Calculated properties

Crystal & Space group & Case & Method & Remark & Configuration coordinate displacement ΔQ for the +1/0 transition [amu^½ Å] & Largest single-atom relaxation between charge states +1 and 0 [angstrom] \\
\hline
wurtzite zinc monoxide & P6_3mc & complex of Cu at the Zn position and a vacancy on the Zn sublattice (Cu_{Zn}–V_{Zn}), spin-polarized, total moment 4 μB at charge state +1 and 3 μB at charge state 0 & HSE06 & the spin is unsure & 2.62 & 0.19 \\